Calculated properties

| Crystal | Symmetry | Case | Functional | Remark | Result |
|---|---|---|---|---|---|
| Mn4Pt2CuAg | C222, #21 | - | HSE06 | not the ground state | formation energy -0.38 eV/atom |
| alpha-lithia | - | manganese-on-lithium substitution (Mn_Li), 1 in every 32 substituted | MS1 | doubtful | net spin moment of the cell 4.023 μB |
| HfTaSi | P4/nmm, #129 | (1 0 0) facet, 9.5 Å thin film | SCAN+rVV10 | - | work function 4.31 eV |
| Ca2LaGa6 | P-31m, #162 | neutral calcium vacancy (V_Ca), 54-atom simulation cell, with respect to the elemental phases | r²SCAN | doubtful | formation energy 3.49 eV |